First-principles data

Crystal	Case	Functional	Remark	TS energy relative to separated reactants [eV]	Reaction barrier from the adsorbed state [eV]
amorphous SiO2 surface with an OH density of 4.1 nm⁻²	reaction O-H* + Ru(EtCp)2 → O-Ru(EtCp)* + EtCpH (Ru(EtCp)2 = bis(ethylcyclopentadienyl)ruthenium) at a full inhibitor layer of butanoic acid (bound by nPrCOOH + OH* → C4H7O2* + H2O; 3.4 per nm²), supercell area of 1.45 nm²	rev-vdW-DF2//r2SCAN+rVV10	not checked against measurements; a higher saddle may lie on the way; one patch of a glass that a learned potential made; the slab has a lower form	3.38	4.19